Relaxed structures from a DFT study of these cases:
- an O vacancy with added N near the interface of amorphous HfO2 on amorphous SiO2
- an O vacancy near the interface of amorphous HfO2 on amorphous SiO2

They can include metastable forms and reference structures, such as a clean host or a free molecule. Learned potentials proposed many of the starting structures, and made any amorphous part.

A periodic cell (Hf40NO149Si35, charge +3), relaxed in r2SCAN:
225
Lattice="11 0 0 0 11 0 0 0 24.3671" pbc="T T T"
O 7.038 3.659 0.084
Hf 8.032 7.346 0.103
Si 7.982 2.333 0.186
Hf 3.326 10.757 0.217
O 1.209 3.259 0.549
Hf 4.356 7.588 0.828
O 0.935 8.671 0.816
O 6.994 1.246 0.965
O 9.3 2.736 1.101
Hf 10.587 4.554 1.116
O 6.256 8.014 1.22
O 1.668 0.324 1.351
O 8.706 5.778 1.418
O 8.989 8.665 1.445
Hf 7.214 10.044 1.469
Hf 10.839 10.488 1.534
O 3.508 9.311 1.838
O 4.016 0.911 1.853
O 8.941 0.099 2.049
Hf 2.332 2.177 2.019
O 0.618 5.85 2.254
O 3.399 6.718 2.382
O 4.14 3.396 2.486
Hf 5.657 1.945 2.651
O 5.788 10.795 2.949
O 7.323 3.053 2.976
Hf 1.534 7.645 3.043
O 0.019 1.15 3.108
Hf 9.165 1.856 3.14
Hf 7.883 5 3.096
O 0.139 9.184 3.108
O 9.745 4.113 3.233
O 1.351 3.373 3.329
Hf 9.264 8.353 3.435
O 7.461 9.157 3.356
Hf 3.68 10.467 3.471
Hf 4.014 5.159 3.559
O 5.966 5.582 3.557
O 2.537 1.054 3.901
Hf 0.347 4.942 4.279
O 8.291 6.685 4.29
O 8.125 0.613 4.45
O 10.876 7.088 4.355
O 2.772 8.704 4.363
O 2.16 5.941 4.5
O 5.41 1.666 4.626
Hf 6.583 10.176 4.847
Hf 1.054 1.883 4.998
O 9.927 2.319 5.206
O 3.945 3.905 5.242
O 4.561 10.266 5.295
O 4.417 6.347 5.447
O 9.226 9.148 5.407
O 7.505 4.446 5.47
O 6.048 8.254 5.489
Hf 6.507 6.29 5.587
O 1.286 3.823 5.754
O 10.136 5.246 5.992
Hf 4.016 8.392 6.039
O 0.236 0.231 6.143
Hf 9.167 0.341 6.145
Hf 9.842 7.294 6.142
Hf 4.438 2.233 6.236
Hf 2.756 5.177 6.406
O 2.491 1.681 6.546
Hf 8.947 3.638 6.507
O 7.193 10.678 6.733
O 8.037 6.856 6.98
O 8.31 1.85 7.17
O 0.293 8.154 7.175
O 2.493 9.45 7.331
O 3.292 6.937 7.509
O 5.908 2.885 7.582
O 3.437 3.762 7.799
O 1.213 5.541 7.836
Hf 0.587 10.148 7.829
O 4.667 0.731 7.947
O 5.836 5.833 7.928
O 4.945 8.919 7.956
O 0.155 2.938 8.079
Hf 6.717 0.95 8.198
O 9.664 10.71 8.255
Hf 1.972 2.386 8.427
O 8.882 4.318 8.474
Hf 1.633 7.407 8.621
Hf 7.851 6.153 8.832
Hf 3.627 10.229 8.814
O 1.866 0.428 8.93
Hf 5.155 4.133 9.01
Hf 10.899 4.674 9.145
O 9.829 6.558 9.216
Hf 4.827 7.336 9.224
O 0.494 8.904 9.583
O 6.913 10.456 9.601
O 8.002 1.759 9.716
O 6.885 7.617 9.741
O 3.1 8.375 9.721
O 3.916 5.615 9.989
O 6.829 4.756 10.096
Hf 9.095 0.058 10.17
O 1.517 3.566 10.249
O 5.372 2.354 10.307
N 3.95 2.755 10.278
O 1.098 6.22 10.334
Hf 8.129 3.396 10.746
O 9.025 9.103 10.821
O 10.573 1.013 10.928
O 10.034 3.872 10.915
Hf 10.481 7.658 10.89
Hf 6.998 9.164 11.11
O 4.076 10.645 11.052
O 5.051 8.225 11.175
Hf 2.502 5.207 11.519
O 3.841 3.521 11.55
Hf 0.385 2.57 11.777
O 9.031 6.502 11.848
O 7.749 0.001 11.996
Hf 4.178 1.512 11.983
Si 4.201 9.305 12.036
O 2.196 1.428 12.386
O 7.881 2.587 12.483
O 0.579 7.54 12.529
O 1.094 4.251 12.929
O 2.905 9.027 12.905
O 3.411 6.056 13.041
O 7.364 8.104 12.984
Si 7.312 1.178 13.052
O 5.692 1.366 13.138
O 5.461 9.684 13.067
Si 8.506 6.939 13.296
O 0.176 1.984 13.704
Si 1.57 1.233 13.934
Si 0.213 7.354 14.093
Si 6.248 8.647 14.095
O 9.619 4.089 14.217
O 7.74 5.823 14.16
O 9.621 7.692 14.199
O 1.359 10.689 14.214
Si 0.231 4.354 14.403
Si 4.301 6.1 14.398
O 5.322 7.388 14.369
Si 2.233 9.355 14.371
O 7.872 0.826 14.514
O 5.043 4.657 14.535
O 0.47 5.91 14.698
O 2.766 1.853 14.82
O 1.191 8.298 14.937
Si 8.413 4.699 15.14
O 7.113 9.396 15.212
O 3.446 9.523 15.404
O 7.199 3.751 15.663
Si 7.867 10.787 15.739
O 0.66 3.654 15.779
O 3.513 6.336 15.795
Si 5.588 3.884 15.881
O 4.933 2.41 16.068
Si 3.42 1.922 16.335
O 9.374 10.705 16.33
O 9.134 5.381 16.404
O 0.428 1.288 16.897
O 6.985 0.27 16.99
O 3.202 0.508 17.049
Si 3.48 9.932 16.984
Si 0.939 2.834 17.138
O 5.061 4.732 17.166
Si 4.253 6.148 17.244
O 2.554 2.924 17.257
Si 10.134 0.515 17.531
O 5.409 7.245 17.49
O 4.961 9.749 17.476
O 2.523 8.996 17.871
Si 9.003 5.632 17.995
Si 6.292 10.327 18.099
O 9.245 1.687 18.247
O 7.71 6.479 18.306
O 3.152 6.419 18.396
O 0.234 3.358 18.497
O 10.293 6.443 18.514
O 7.13 8.992 18.482
Si 6.541 7.484 18.625
O 8.783 4.226 18.745
O 10.508 10.489 18.72
Si 2.666 7.853 19.028
Si 9.749 2.995 19.081
O 6.009 0.206 19.404
O 1.253 7.661 19.722
Si 10.739 7.175 19.879
O 5.99 7.157 20.115
O 3.708 8.372 20.171
Si 9.902 10.1 20.18
O 9.858 8.489 20.256
O 8.418 10.69 20.409
Si 7.016 0.452 20.63
O 9.694 2.781 20.7
O 7.214 2.036 20.779
O 10.603 6.113 21.106
Si 4.755 7.535 21.091
O 10.843 10.769 21.322
Si 8.357 2.791 21.628
O 3.956 6.244 21.658
O 7.82 4.266 22.012
O 6.293 10.907 21.961
O 5.391 8.435 22.312
O 0.955 1.814 22.638
Si 0.368 0.286 22.743
O 2.583 4.087 22.739
O 5.203 4.181 22.659
Si 10.671 6.533 22.664
Si 3.879 5.109 22.829
O 1.002 7.501 22.766
Si 6.135 9.708 22.991
O 8.523 1.984 23.055
Si 6.689 4.588 23.14
O 9.407 7.396 23.112
O 1.671 10.253 23.111
Si 1.96 2.785 23.48
O 6.764 6.121 23.571
O 10.756 5.273 23.691
Si 1.58 8.647 23.698
O 3.197 8.613 23.846
O 7.511 9.337 23.776
O 10.42 0.011 23.998
O 3.101 1.808 24.112
O 3.929 5.897 24.24
O 5.283 10.272 24.28

A periodic cell (Hf40NO149Si35, charge +3), relaxed in r2SCAN:
225
Lattice="11 0 0 0 11 0 0 0 24.3671" pbc="T T T"
O 7.043 3.618 0.143
Si 8.027 2.319 0.218
Hf 8.047 7.316 0.185
Hf 3.366 10.731 0.192
O 1.234 3.241 0.59
Hf 4.397 7.561 0.825
O 0.962 8.622 0.817
O 7.053 1.204 0.973
O 9.336 2.725 1.141
Hf 10.592 4.546 1.128
O 1.703 0.266 1.333
O 6.286 8.034 1.288
O 8.748 5.742 1.483
O 9.029 8.638 1.496
Hf 7.262 10.027 1.506
Hf 10.875 10.439 1.515
O 4.048 0.88 1.847
O 3.551 9.272 1.807
Hf 2.34 2.112 2.031
O 9.006 0.078 2.08
O 0.671 5.775 2.295
O 3.436 6.697 2.39
O 4.175 3.358 2.488
Hf 5.691 1.916 2.662
O 0.107 1.192 3.043
O 7.38 2.999 3.005
O 5.835 10.78 2.954
Hf 1.56 7.599 3.05
O 0.192 9.162 3.124
Hf 9.216 1.826 3.175
Hf 7.939 4.939 3.189
O 9.819 4.066 3.27
O 7.545 9.19 3.429
Hf 3.731 10.408 3.441
O 1.476 3.337 3.456
Hf 4.061 5.115 3.539
Hf 9.324 8.356 3.495
O 6.013 5.55 3.551
O 2.572 0.964 3.878
Hf 0.403 4.881 4.326
O 8.34 6.691 4.341
O 10.899 7.023 4.358
O 2.781 8.675 4.355
O 8.193 0.577 4.491
O 2.201 5.885 4.521
O 5.45 1.655 4.642
Hf 6.61 10.193 4.904
Hf 1.107 1.791 4.96
O 9.996 2.283 5.241
O 4.019 3.938 5.251
O 4.592 10.24 5.264
O 7.607 4.45 5.441
O 4.468 6.365 5.448
O 6.095 8.246 5.457
O 9.371 9.096 5.517
Hf 6.547 6.282 5.581
O 1.366 3.749 5.944
O 0.301 0.122 6.019
O 10.208 5.187 6.039
Hf 4.055 8.401 6.039
Hf 9.212 0.302 6.199
Hf 9.851 7.179 6.173
Hf 4.483 2.235 6.268
Hf 2.876 5.232 6.396
O 2.512 1.68 6.51
Hf 8.999 3.576 6.6
O 7.239 10.643 6.805
O 8.024 6.793 7.004
O 0.51 7.843 7.109
O 8.299 1.813 7.165
O 3.188 6.983 7.421
O 2.662 9.692 7.391
Hf 0.686 9.813 7.535
O 5.922 2.894 7.618
O 4.71 0.667 7.727
O 3.54 3.783 7.806
O 5.047 8.728 7.88
Hf 1.695 2.891 8.003
O 10.722 3.087 7.968
O 5.786 5.775 8.03
O 1.347 5.223 8.056
O 9.86 10.63 8.183
Hf 6.689 1.032 8.258
O 8.637 4.25 8.586
O 1.426 0.753 8.683
Hf 1.73 7.192 8.818
Hf 7.735 6.095 8.86
Hf 4.071 10.166 8.915
N 2.587 0.99 9.057
Hf 5.031 4.024 9.242
O 9.762 6.511 9.17
Hf 10.686 4.656 9.279
Hf 4.858 7.273 9.267
O 0.525 8.791 9.459
O 3.144 8.389 9.649
O 6.184 10.423 9.623
O 8.209 1.484 9.664
O 6.88 7.603 9.792
O 3.663 5.741 9.861
O 5.735 2.195 10.076
O 1.355 3.489 10.145
Hf 9.417 10.971 10.101
O 6.696 4.764 10.236
O 0.975 6.159 10.501
Hf 7.923 3.208 10.619
O 8.954 9.08 10.629
O 10.91 0.798 10.898
O 9.854 3.701 10.913
Hf 10.441 7.675 10.867
O 3.925 3.603 11.051
Hf 6.939 9.223 11.075
O 3.925 10.643 11.134
O 5.027 8.262 11.183
Hf 4.346 1.686 11.545
Hf 2.52 5.014 11.484
Hf 0.34 2.521 11.756
O 9.098 6.524 11.901
O 7.772 10.964 11.877
Si 4.185 9.321 12.093
O 2.391 1.755 12.274
O 7.903 2.512 12.426
O 0.405 7.996 12.522
Si 7.26 1.121 12.94
O 5.64 1.404 12.906
O 1.033 4.229 12.877
O 7.346 8.11 12.932
O 3.414 5.913 12.975
O 3.015 8.777 13.015
O 5.476 9.716 13.08
Si 8.497 6.973 13.316
O 0.285 1.828 13.62
Si 1.813 1.364 13.799
O 1.889 10.806 14.04
Si 0.141 7.59 14.068
Si 6.226 8.611 14.067
O 9.632 4.132 14.195
O 7.735 5.848 14.173
Si 0.227 4.503 14.343
Si 4.289 6.045 14.332
O 5.304 7.336 14.271
O 9.537 7.768 14.275
O 7.709 0.725 14.422
Si 2.369 9.339 14.417
O 5.058 4.626 14.531
O 0.489 6.082 14.465
O 2.772 2.14 14.816
O 1.097 8.527 14.954
Si 8.416 4.712 15.134
O 7.07 9.31 15.232
O 3.513 9.356 15.549
O 0.688 3.828 15.722
O 7.207 3.764 15.677
O 3.477 6.324 15.712
Si 7.726 10.764 15.713
Si 5.592 3.917 15.911
O 4.905 2.473 16.193
Si 3.361 2.009 16.333
O 9.17 5.366 16.397
O 9.212 10.793 16.359
O 0.266 1.427 16.818
O 6.744 0.273 16.873
O 3.076 0.523 16.864
Si 0.851 2.944 17.073
O 5.095 4.854 17.149
Si 3.386 9.963 17.064
Si 4.225 6.237 17.167
O 2.459 2.939 17.301
O 5.33 7.404 17.377
Si 10.022 0.627 17.511
O 2.376 9.061 17.938
O 4.745 9.899 17.855
Si 8.935 5.7 17.964
O 7.64 6.594 18.106
Si 6.201 10.438 18.14
O 9.132 1.777 18.267
O 3.131 6.491 18.328
O 0.108 3.489 18.409
O 7.064 9.098 18.45
O 10.207 6.506 18.524
Si 6.477 7.582 18.517
O 10.476 10.605 18.683
O 8.662 4.332 18.775
Si 2.615 7.877 19.04
Si 9.657 3.103 19.063
O 6.12 0.395 19.408
O 1.231 7.589 19.757
Si 10.692 7.202 19.89
O 5.947 7.184 20.001
O 3.654 8.359 20.205
O 9.873 8.562 20.233
Si 9.938 10.173 20.157
O 8.479 10.781 20.455
Si 7.076 0.529 20.678
O 9.685 2.892 20.688
O 7.224 2.108 20.904
O 10.518 6.143 21.116
Si 4.761 7.527 21.055
O 10.922 10.795 21.291
O 4.012 6.212 21.646
Si 8.402 2.871 21.686
O 6.343 10.88 21.957
O 7.855 4.333 22.116
O 5.447 8.405 22.272
Si 0.405 0.268 22.74
O 0.971 1.804 22.674
O 2.598 4.069 22.748
O 5.221 4.163 22.709
Si 10.652 6.525 22.678
Si 3.893 5.096 22.832
O 0.988 7.49 22.759
Si 6.182 9.674 22.98
O 8.618 2.036 23.091
O 1.702 10.226 23.113
Si 6.689 4.583 23.227
O 9.392 7.369 23.169
Si 1.98 2.776 23.509
O 10.771 5.257 23.698
O 6.716 6.104 23.718
Si 1.607 8.613 23.694
O 3.224 8.572 23.831
O 7.536 9.301 23.807
O 10.443 10.958 23.982
O 3.12 1.793 24.132
O 3.903 5.886 24.24
O 5.304 10.241 24.25

A periodic cell (Hf40NO149Si35, charge +2, net moment 1 μB), relaxed in r2SCAN:
225
Lattice="11 0 0 0 11 0 0 0 24.3671" pbc="T T T"
O 7.043 3.676 0.096
Si 8.018 2.373 0.186
Hf 8.064 7.35 0.159
Hf 3.351 10.754 0.198
O 1.223 3.277 0.579
O 0.86 8.702 0.613
Hf 4.377 7.598 0.88
O 7.061 1.251 0.95
O 9.331 2.804 1.091
Hf 10.618 4.617 1.143
O 1.68 0.259 1.285
O 6.284 8.03 1.265
O 9.064 8.702 1.437
Hf 10.86 10.391 1.382
O 8.759 5.816 1.5
Hf 7.289 10.069 1.484
O 4.035 0.891 1.846
O 3.476 9.271 1.852
O 9.052 0.131 2.008
Hf 2.287 2.103 2.027
O 0.694 5.835 2.322
O 4.205 3.374 2.504
O 3.466 6.704 2.462
Hf 5.698 1.944 2.67
O 0.195 1.409 2.925
O 5.854 10.791 2.931
O 7.403 3.027 2.976
O 0.236 9.136 3.033
Hf 9.266 1.884 3.094
Hf 7.94 4.966 3.203
Hf 1.636 7.614 3.177
O 9.852 4.12 3.255
Hf 9.368 8.32 3.441
O 7.584 9.177 3.353
O 1.588 3.448 3.463
Hf 3.758 10.438 3.464
Hf 4.054 5.083 3.613
O 6.012 5.545 3.594
O 2.582 0.981 3.859
O 8.196 0.618 4.38
Hf 0.425 4.943 4.359
O 8.372 6.694 4.353
O 10.942 7.068 4.409
O 2.79 8.726 4.441
O 5.442 1.69 4.635
O 2.226 5.936 4.605
Hf 1.163 1.914 4.921
Hf 6.675 10.159 4.858
O 10.03 2.314 5.196
O 4.678 10.223 5.238
O 4.012 3.943 5.321
O 7.641 4.449 5.425
O 6.167 8.23 5.449
O 9.354 9.107 5.391
O 4.511 6.35 5.558
Hf 6.576 6.272 5.625
O 0.344 0.127 5.685
O 1.373 3.784 5.961
O 10.218 5.25 6.049
Hf 9.25 0.366 6.061
Hf 4.13 8.396 6.089
Hf 9.832 7.249 6.203
Hf 4.535 2.236 6.313
O 2.541 1.654 6.484
Hf 2.863 5.226 6.522
Hf 9.043 3.606 6.593
O 7.324 10.65 6.731
O 8.038 6.785 7.059
O 0.468 7.989 7.147
O 8.379 1.818 7.159
Hf 0.859 10.004 7.219
O 2.806 9.716 7.291
O 3.147 7.039 7.454
O 4.83 0.656 7.678
O 5.989 2.885 7.662
O 9.973 10.559 7.844
O 3.531 3.723 7.893
O 5.077 8.728 7.91
O 10.796 3.095 7.955
Hf 1.721 2.692 8.093
O 1.32 5.382 8.064
O 5.793 5.774 8.129
Hf 6.798 0.956 8.25
O 8.714 4.264 8.515
N 1.321 0.651 8.638
Hf 1.653 7.347 8.81
Hf 7.739 6.053 8.947
Hf 4.079 10.245 8.901
O 2.549 0.888 9.165
O 9.762 6.518 9.237
Hf 5.111 4.01 9.274
Hf 10.732 4.669 9.257
Hf 4.869 7.333 9.352
O 3.124 8.471 9.65
O 0.38 8.954 9.571
O 6.146 10.406 9.562
O 8.406 1.131 9.694
Hf 9.996 10.738 9.819
O 3.749 5.769 9.935
O 6.893 7.585 9.864
O 5.857 2.15 10.133
O 1.372 3.544 10.162
O 6.841 4.619 10.238
O 1.007 6.252 10.51
Hf 7.968 2.938 10.593
O 9 9.248 10.716
O 9.844 3.658 10.874
Hf 10.39 7.667 10.925
O 10.993 0.831 11.015
O 3.932 3.588 10.996
Hf 6.992 9.35 11.05
O 5.048 8.38 11.249
O 3.948 10.704 11.177
Hf 2.542 5.052 11.463
Hf 4.339 1.716 11.593
Hf 0.343 2.574 11.788
O 8.966 6.641 11.928
O 7.276 10.963 12.141
Si 4.14 9.386 12.158
O 2.408 1.849 12.333
O 7.867 2.476 12.455
O 0.342 7.962 12.575
O 1.008 4.327 12.892
O 3.431 5.921 12.986
O 7.237 8.227 12.992
O 2.881 8.805 12.96
Si 7.06 1.228 13.113
O 5.481 1.678 13.11
O 5.21 9.787 13.342
Si 8.379 7.076 13.356
O 0.294 1.931 13.676
Si 1.812 1.434 13.836
O 1.862 10.868 14.044
Si 0.054 7.621 14.126
Si 6.116 8.7 14.147
O 9.605 4.174 14.207
O 7.683 5.898 14.199
O 9.452 7.83 14.315
Si 0.203 4.547 14.36
Si 4.276 6.06 14.362
O 5.288 7.35 14.361
Si 2.287 9.376 14.384
O 7.56 0.904 14.597
O 5.037 4.638 14.569
O 0.415 6.128 14.562
O 2.771 2.179 14.871
O 1.002 8.608 14.965
Si 8.388 4.761 15.136
O 6.995 9.406 15.3
O 3.42 9.355 15.532
O 7.194 3.807 15.706
O 0.681 3.865 15.738
O 3.435 6.312 15.736
Si 7.68 10.837 15.79
Si 5.579 3.928 15.94
O 4.917 2.474 16.243
O 9.217 10.84 16.313
Si 3.368 2.026 16.373
O 9.151 5.409 16.401
O 0.281 1.453 16.823
O 3.066 0.54 16.896
Si 3.359 9.971 17.037
O 6.825 0.312 17.062
Si 0.86 2.974 17.076
O 5.058 4.85 17.184
Si 4.182 6.228 17.188
O 2.463 2.965 17.335
O 5.289 7.389 17.416
Si 10.019 0.654 17.48
O 4.761 9.883 17.746
O 2.365 9.087 17.948
Si 8.919 5.72 17.966
O 7.602 6.577 18.127
O 9.142 1.806 18.247
Si 6.169 10.408 18.213
O 3.084 6.495 18.345
O 0.117 3.517 18.415
O 10.178 6.553 18.52
O 7.018 9.063 18.532
Si 6.436 7.549 18.553
O 10.433 10.604 18.643
O 8.67 4.35 18.779
Si 2.592 7.897 19.039
Si 9.667 3.121 19.052
O 5.985 0.292 19.529
O 1.206 7.627 19.755
Si 10.667 7.236 19.89
O 5.909 7.132 20.033
Si 9.908 10.206 20.128
O 3.646 8.389 20.189
O 9.855 8.597 20.245
O 8.438 10.794 20.434
Si 7.038 0.54 20.706
O 9.69 2.893 20.674
O 7.216 2.127 20.834
O 10.489 6.167 21.107
Si 4.737 7.564 21.066
O 10.917 10.871 21.214
Si 8.386 2.882 21.643
O 3.962 6.288 21.695
O 7.845 4.35 22.049
O 6.373 10.985 22.063
O 5.439 8.494 22.228
O 1 1.868 22.618
O 1.046 7.51 22.643
Si 0.439 0.329 22.656
O 5.218 4.227 22.674
Si 10.682 6.575 22.66
O 2.605 4.122 22.773
Si 3.893 5.15 22.859
Si 6.171 9.718 23.004
O 1.746 10.284 22.992
O 8.586 2.062 23.055
Si 6.699 4.63 23.171
O 9.442 7.439 23.169
Si 1.982 2.818 23.508
O 6.769 6.157 23.624
Si 1.62 8.669 23.569
O 10.804 5.331 23.707
O 3.223 8.614 23.837
O 7.536 9.325 23.799
O 10.465 0.026 23.885
O 3.107 1.818 24.132
O 3.938 5.92 24.278
O 5.301 10.239 24.299

A periodic cell (Hf40NO149Si35, charge +2, net moment 1 μB), relaxed in r2SCAN:
225
Lattice="11 0 0 0 11 0 0 0 24.3671" pbc="T T T"
O 7.059 3.648 0.149
Si 8.038 2.342 0.227
Hf 8.049 7.34 0.198
Hf 3.357 10.754 0.2
O 1.244 3.256 0.608
Hf 4.387 7.595 0.839
O 0.932 8.669 0.765
O 7.054 1.223 0.952
O 9.348 2.747 1.145
Hf 10.597 4.571 1.144
O 1.69 0.28 1.327
O 6.283 8.052 1.283
O 8.753 5.761 1.484
O 9.035 8.67 1.49
Hf 7.271 10.059 1.508
Hf 10.866 10.437 1.499
O 3.549 9.297 1.812
O 4.032 0.895 1.866
O 9.011 0.11 2.077
Hf 2.307 2.112 2.077
O 0.658 5.802 2.315
O 3.436 6.713 2.397
O 4.164 3.372 2.484
Hf 5.69 1.94 2.668
O 0.135 1.223 3.046
O 7.397 2.992 3.008
O 5.867 10.815 2.954
Hf 1.579 7.608 3.104
O 0.194 9.154 3.105
Hf 9.241 1.839 3.199
Hf 7.939 4.946 3.196
O 9.826 4.079 3.28
O 7.55 9.192 3.408
O 1.478 3.359 3.481
Hf 4.064 5.122 3.546
Hf 9.324 8.341 3.5
Hf 3.755 10.432 3.454
O 6.015 5.536 3.554
O 2.584 0.98 3.933
O 8.343 6.683 4.316
O 2.809 8.698 4.347
Hf 0.395 4.899 4.354
O 10.92 7.054 4.409
O 8.237 0.582 4.514
O 2.195 5.92 4.522
O 5.432 1.696 4.633
Hf 6.669 10.176 4.923
Hf 1.119 1.821 5.024
O 3.979 3.942 5.236
O 4.659 10.233 5.232
O 10.03 2.306 5.259
O 7.64 4.454 5.439
O 4.484 6.361 5.449
O 6.145 8.237 5.476
O 9.332 9.101 5.482
Hf 6.567 6.283 5.611
O 1.367 3.779 5.944
Hf 4.079 8.415 6.043
O 0.324 0.122 6.068
O 10.225 5.234 6.08
Hf 9.242 0.298 6.243
Hf 9.913 7.255 6.229
Hf 4.472 2.245 6.275
Hf 2.868 5.251 6.394
O 2.469 1.681 6.618
Hf 9.023 3.602 6.615
O 7.307 10.624 6.832
O 8.066 6.824 7.003
O 8.308 1.836 7.159
O 0.52 7.995 7.172
O 2.745 9.677 7.207
O 3.178 6.998 7.409
O 4.792 0.657 7.609
O 5.923 2.937 7.563
Hf 0.829 9.984 7.684
O 3.551 3.825 7.796
O 5.041 8.8 7.877
O 10.768 3.056 8.027
O 5.815 5.837 7.988
Hf 1.744 2.927 8.103
O 1.342 5.241 8.083
Hf 6.691 1.062 8.246
O 9.918 10.697 8.231
O 8.651 4.289 8.573
Hf 1.722 7.215 8.829
Hf 3.955 10.271 8.845
Hf 7.754 6.154 8.866
O 2.003 0.243 9.102
Hf 5.067 4.09 9.202
O 9.778 6.548 9.175
Hf 4.856 7.348 9.238
N 2.763 1.35 9.338
Hf 10.671 4.672 9.313
O 0.535 8.82 9.523
O 3.134 8.435 9.593
O 8.226 1.504 9.668
O 6.883 7.684 9.749
O 6.1 10.507 9.667
O 3.657 5.808 9.848
O 5.811 2.302 10.013
Hf 9.424 0.009 10.146
O 1.316 3.571 10.215
O 6.71 4.846 10.222
O 0.972 6.198 10.523
Hf 7.862 3.222 10.623
O 8.932 9.11 10.641
O 3.902 3.617 10.927
O 9.81 3.718 10.935
Hf 10.439 7.719 10.88
O 10.893 0.851 10.965
Hf 6.896 9.273 11.063
O 3.817 10.562 11.147
O 5.013 8.231 11.192
Hf 4.208 1.634 11.31
Hf 2.531 5.03 11.45
Hf 0.311 2.573 11.811
O 9.101 6.542 11.912
O 7.767 10.988 11.883
Si 4.147 9.284 12.093
O 2.395 1.854 12.29
O 7.79 2.552 12.434
O 0.387 8.048 12.546
O 5.525 1.348 12.698
Si 7.131 1.141 12.886
O 1.022 4.283 12.911
O 7.334 8.127 12.923
O 3.439 5.89 12.968
O 3.022 8.708 13.065
O 5.45 9.708 13.069
Si 8.487 6.998 13.316
O 0.311 1.838 13.664
Si 1.854 1.407 13.801
O 2.004 10.842 13.987
Si 0.119 7.65 14.088
Si 6.213 8.62 14.053
O 9.641 4.162 14.219
O 7.734 5.868 14.18
Si 4.294 6.046 14.329
O 5.312 7.336 14.289
O 9.512 7.804 14.288
O 7.522 0.781 14.404
Si 0.234 4.566 14.367
Si 2.377 9.36 14.423
O 0.479 6.147 14.508
O 5.067 4.634 14.554
O 2.77 2.182 14.854
O 1.058 8.62 14.965
Si 8.414 4.74 15.144
O 7.043 9.338 15.224
O 3.493 9.36 15.588
O 7.212 3.793 15.71
O 0.696 3.89 15.75
O 3.47 6.331 15.706
Si 7.644 10.818 15.684
Si 5.595 3.939 15.937
O 4.902 2.501 16.241
O 9.143 10.894 16.308
Si 3.356 2.036 16.362
O 9.168 5.398 16.408
O 0.233 1.472 16.817
O 6.678 0.289 16.875
O 3.068 0.545 16.885
Si 0.84 2.98 17.082
Si 3.361 9.983 17.091
O 5.093 4.887 17.168
Si 4.215 6.265 17.161
O 2.443 2.954 17.337
O 5.314 7.438 17.372
Si 9.969 0.681 17.483
O 4.705 9.914 17.913
Si 8.923 5.739 17.969
O 2.34 9.091 17.966
O 7.626 6.632 18.097
Si 6.167 10.461 18.156
O 9.095 1.83 18.26
O 3.119 6.521 18.321
O 0.09 3.522 18.418
O 10.19 6.55 18.532
Si 6.457 7.61 18.514
O 7.042 9.127 18.461
O 10.41 10.638 18.646
O 8.648 4.379 18.793
Si 9.639 3.143 19.066
Si 2.6 7.895 19.05
O 6.109 0.429 19.416
O 1.226 7.587 19.773
Si 10.679 7.231 19.904
O 5.931 7.2 19.996
Si 9.925 10.217 20.143
O 3.64 8.372 20.217
O 9.881 8.606 20.236
O 8.464 10.807 20.465
Si 7.062 0.556 20.69
O 9.675 2.915 20.686
O 7.214 2.135 20.917
O 10.49 6.171 21.124
Si 4.753 7.543 21.061
O 10.921 10.856 21.259
O 4.013 6.224 21.65
Si 8.398 2.895 21.694
O 6.328 10.904 21.963
O 7.854 4.359 22.115
O 5.445 8.428 22.266
Si 0.406 0.301 22.724
O 0.969 1.84 22.677
O 5.226 4.184 22.723
Si 10.655 6.55 22.688
O 0.997 7.51 22.732
O 2.603 4.089 22.766
Si 3.897 5.116 22.847
Si 6.174 9.694 22.987
O 8.626 2.065 23.095
O 1.707 10.258 23.074
Si 6.695 4.608 23.235
O 9.401 7.399 23.185
Si 1.987 2.792 23.527
O 10.783 5.283 23.706
O 6.726 6.132 23.709
Si 1.603 8.648 23.663
O 3.217 8.599 23.828
O 7.533 9.322 23.802
O 10.444 10.978 23.961
O 3.127 1.796 24.118
O 3.91 5.917 24.245
O 5.296 10.257 24.254
